Y₆C₂AsSe₃ [C2/m, monoclinic] by r2SCAN → mean Bader charge on yttrium atoms 1.82 e, mean Bader charge on carbon atoms -2.34 e, mean Bader charge on arsenic atoms -1.87 e, mean Bader charge on selenium atoms -1.46 e
Th₂ZrB₆C₃ [P6/mmm, hexagonal] by r2SCAN → mean Bader charge on thorium atoms 2.11 e, mean Bader charge on zirconium atoms 1.66 e, mean Bader charge on boron atoms 0.23 e, mean Bader charge on carbon atoms -2.41 e
RbBaNpS₄ [I4mm, tetragonal] by r²SCAN+rVV10 → mean Bader charge on rubidium atoms 0.83 e, mean Bader charge on barium atoms 1.55 e, mean Bader charge on neptunium atoms 2.01 e, mean Bader charge on sulfur atoms -1.10 e
Sr3CuGe3 [C2/m] by r2SCAN → mean Bader charge on strontium atoms 1.34 e, mean Bader charge on copper atoms -0.42 e, mean Bader charge on germanium atoms -1.20 e
SrHf(BO3)2 [R-3] by r2SCAN → mean Bader charge on strontium atoms 1.70 e, mean Bader charge on hafnium atoms 2.80 e, mean Bader charge on boron atoms 2.42 e, mean Bader charge on oxygen atoms -1.56 e
CrCoIrAl [F-43m, cubic] by r2SCAN → mean Bader charge on chromium atoms 0.93 e, mean Bader charge on cobalt atoms -0.46 e, mean Bader charge on iridium atoms -2.56 e, mean Bader charge on aluminum atoms 2.09 e
Hf₄InC₂P [P-6m2, hexagonal] by r2SCAN → mean Bader charge on hafnium atoms 1.77 e, mean Bader charge on indium atoms -0.96 e, mean Bader charge on carbon atoms -2.25 e, mean Bader charge on phosphorus atoms -1.61 e
KTlBeBr₄ [P2₁/m, monoclinic] by r²SCAN+rVV10 → mean Bader charge on potassium atoms 0.85 e, mean Bader charge on thallium atoms 0.73 e, mean Bader charge on beryllium atoms 1.68 e, mean Bader charge on bromine atoms -0.82 e